| Crystal | Case | Theory | Remark | Result |
|---|---|---|---|---|
| bare a-HfO$_{2}$ | etch step SF6(g) → F (on 1 Hf) + SF5 (on 1 Hf and 1 O) (SF6 breaking its S-F bond), 1.19 nm² cell | rev-vdW-DF2//r2SCAN+rVV10 | not checked against measurements; one patch of a glass that a learned potential made | E$_{ads}$ of the reactant prior to reaction (more negative = stronger binding) -0.35 eV; energy of the product relative to the separated reactants -1.70 eV; reaction energy ΔE for the same dissociation step (most stable product found relative to the isolated reactants, possibly bonded differently than in the equation) -1.99 eV |
| amorphous SiO$_{2}$ slab carrying 4.1 F atoms per nm² of surface | etch step (*O)SiF3 + CF2(g) → SiF3-CF2-*O (CF2 inserting into the Si-O back bond; once the site has reacted with 2 HF), at a site with one Si that starts bonded to F at 1.56, F at 1.57, F at 1.57 and O at 1.60 Å, whose 1.60 Å bond breaks, 1.45 nm² cell | RPBE//r2SCAN+rVV10 | not checked against measurements; one patch of a glass that a learned potential made; one site of one small amorphous model; the surface is metastable, as it has a lower form | E$_{ads}$ = E(surface + reactant) − E(surface) − E(reactant) 0.14 eV; energy change on forming the product from the separated reactants 0.42 eV |
| β-Si3N4(0001) with 6.0 NH2 and 6.0 NH per nm² | reaction B-N-H* + AlCl3 → B-N-AlCl2* + HCl (next cycle's ligand exchange; following N-H* + BCl3 → N-BCl2* + HCl and then N-BCl2* + NH3 → N-BCl(NH2)* + HCl and then N-BCl(NH2)* + NH3 → N-B(NH2)2* + HCl; the grafted B is bonded to one NH of the surface), 1.50 nm² cell | RPBE//r2SCAN+rVV10 | not checked against measurements | E(pre-reaction complex) − E(surface) − E(gas-phase reactant) -0.88 eV; reaction energy with reactants and products at infinite separation -0.17 eV; ΔE$_{rxn}$ from separated reactants to products still adsorbed on the surface -0.39 eV; desorption energy of the gaseous byproduct 0.22 eV |
| germanium (100) surface in the 2×1 reconstruction with one hydrogen atom at each end of every dimer | etch step (*Ge)2(*GeH)GeH + HCl(g) → (*Ge)2GeHCl + *GeH2 (HCl breaking the Ge-Ge dimer bond), 1.28 nm² cell | HSE06-D3(BJ)//r2SCAN+rVV10 with a ωB97M-V cluster correction | not checked against measurements | E$_{ads}$ = E(surface + reactant) − E(surface) − E(reactant) -0.21 eV |
| α-Al$_{2}$O$_{3}$(0001) bearing 15.3 bridging OH per nm² (hydroxylated) | reaction O-H* + SiH2(NMe2)2 → O-SiH2(NMe2)* + HNMe2 (first ligand exchange), 1.37 nm² cell | RPBE//r2SCAN+rVV10 | not checked against measurements | E(pre-reaction complex) − E(surface) − E(gas-phase reactant) 0.62 eV; reaction energy with reactants and products at infinite separation 0.13 eV; reaction energy from separated reactants to separated products at the most favorable site found -0.20 eV; ΔE$_{rxn}$ from separated reactants to products still adsorbed on the surface 0.18 eV; desorption energy of the gaseous byproduct -0.05 eV |
| otherwise H-covered Si(001)-2×1 | reaction Sb(CH3)3(g) → Sb(CH3)2* + CH3* (dissociative adsorption) at neighbouring atoms of two dimers in one row (bare Si and bare Si), 2.36 nm² cell | ωB97M-V//r2SCAN+rVV10 | not checked against measurements | adsorption energy before reaction, E(adsorbed) − E(separated) -1.76 eV; E(product) − E(separated reactants) -3.41 eV |
| OH-covered a-InGaZnO$_{4}$ with 6.9 OH sites per nm² | reaction O-H* + Sn(tBu)(NMe2)3 → O-Sn(tBu)(NMe2)2* + HNMe2 (first ligand exchange), 1.16 nm² cell | r2SCAN+rVV10 | not checked against measurements; one patch of a glass that a learned potential made | E(pre-reaction complex) − E(surface) − E(gas-phase reactant) -1.98 eV; reaction energy with reactants and products at infinite separation -1.82 eV; reaction energy from separated reactants to separated products at the most favorable site found -2.28 eV; ΔE$_{rxn}$ from separated reactants to products still adsorbed on the surface -2.40 eV; desorption energy of the gaseous byproduct 0.58 eV |
| H-terminated Si(001)-(2×1) | reaction CH3(g) + H* → CH4(g) (abstraction by a radical) at a surface Ge atom next to Ge, 2.36 nm² cell | HSE06-D3(BJ)//r2SCAN+rVV10 with a CCSD(T) cluster correction | not checked against measurements | E(pre-reaction complex) − E(surface) − E(gas-phase reactant) -0.13 eV; reaction energy with reactants and products at infinite separation -1.48 eV; ΔE$_{rxn}$ from separated reactants to products still adsorbed on the surface -1.61 eV; desorption energy of the gaseous byproduct 0.14 eV |